| compound | symmetry | case | functional | result |
|---|---|---|---|---|
| AlGeTe3 | P-31m, no. 162 | freestanding sheet, 1L | HSE06+D3 | calculated energy gap 2.0 eV |
| WPt8 | I4/mmm | Ag substituting for Pt (next to 10 Pt and 2 W), 1 in 24 | PBEsol | substitution energy 0.6 eV |
| GaPd2Sc2 | Immm, no. 71 | - | r2SCAN | cell parameter a 4.289 angstrom; unit-cell parameter b 5.473 angstrom; unit cell dimension c 7.702 angstrom |
| Ni2Nb4S8TeSe3 | P1 | - | HISS+SOC | calculated energy gap 0.0 eV |
| PtSnS2Te2(110) slab | Imm2, no. 44 | slab thickness = 10.8 Å | r2SCAN | specific surface energy 0.5 J/m^2 |
| WNb(111) slab | Fd-3m, no. 227 | slab thickness = 11.1 Å | PET-OMat-S (machine-learned potential) | specific surface energy 2.7 J/m^2 |
| Sn2PtSc6 | P31m, no. 157 | neutral missing Sc atom (13-fold site), supercell of 27 atoms | HSE12s | DOS within ~0.4 eV of E_F 0.777 states/eV per atom |
| Bi4GaAl3S8 | P-1, no. 2 | - | MACE-MPA-0 (machine-learned potential) | formation energy from the elements -0.7 eV per atom |